* wolframite-type O4ScTa: DD-RSH-CAM with spin-orbit coupling calculated electronic band gap 6.99 eV